Calculations on a near-interface Si dangling bond with three O back-bonds at SiO2/Si-strained Si0.5Ge0.5(001) (3.6 Å into the amorphous SiO2 from interface 2, total charge 0, reaction: Si-H + HF → Si-F + H2) with DFT-r2SCAN (remark: one path at one site in one model; not checked against measurements) yield an energy of the transition state relative to the neutral passivated site alone and HF in the gas of 1.15 eV, an energy of the final state relative to the neutral passivated site alone and HF in the gas of -1.49 eV and a reaction energy from separated reactants to separated products of -1.48 eV.